DFT results

Q: What does r2SCAN give for Sr2CuNi2 in Immm, No. 71?
A: The N(E) within ~0.2 eV of E_F is 0.443 states/eV per atom, the unscreened plasma energy averaged over polarisation directions is 3.469 eV and the orientation-averaged ρλ product is 20.84 10⁻¹⁶ Ω m².